Calculated properties

[HISS] Si vacancy defect near the (001) Si/Si3N4 interface, 1.2 Å into the Si from interface 1 (remark: one site in one model; includes a wider rearrangement of the stack; the carrier is trapped on other atoms nearby; the same calculation in HSE06 missed its lab check): transition level above valence band of Si (-1/-2) = 1.36 eV
[r²SCAN] interstitial H near the interface of HfO2/SiO2 on Si(001) (model 2), 0.6 Å into the Si from interface 4, the lower (001) face of Si against SiO2, bonded to 1 O at charge +1, bonded to 1 Hf + 1 Si at charge -1 (remark: one site in one model; its depth differs with its charge; the same calculation in HSE06 missed its lab check): transition level above valence band of Si (+1/-1) = 0.65 eV
[TASK] interstitial oxygen near the interface between SiO2 and Si(110), 1.7 Å into the Si from interface 1, bonded to 2 Si at charge 0, bonded to 2 Si at charge -2 (remark: one site in one model; a metastable level in HSE06; its rebonding leaves an atom further out short of a bond; its depth differs with its charge; the same calculation in HSE06 missed its lab check): transition level above valence band of Si (-1/-2) = 0.81 eV
[HSE] interstitial oxygen near the interface between HfO2 and Si(001), 0.6 Å into the Si from interface 2, the lower (001) face of Si against HfO2, bonded to 2 Si at charge +2, bonded to 2 Si at charge 0 (remark: one site in one model; one charge is only metastable; this method missed its lab check): transition level above valence band of Si (+1/0) = -0.32 eV, transition level below conduction band of Si (+1/0) = 1.45 eV, transition level above valence band of amorphous HfO2 (+1/0) = 2.54 eV, transition level below conduction band of amorphous HfO2 (+1/0) = 3.02 eV
[HSE] Si vacancy defect near the (001) Si/Si4O5N2 interface, 1.0 Å into the Si from interface 1, at a site bonded to 1 O + 3 Si (remark: one site in one model; one charge is only metastable; a nearby site is lower; a lower state of another sort isn't counted; not converged with the cell's size; this method missed its lab check): transition level above valence band of Si (-1/-2) = 1.44 eV, transition level below conduction band of Si (-1/-2) = -0.31 eV, transition level above valence band of amorphous Si4O5N2 (-1/-2) = 3.94 eV, transition level below conduction band of amorphous Si4O5N2 (-1/-2) = 2.07 eV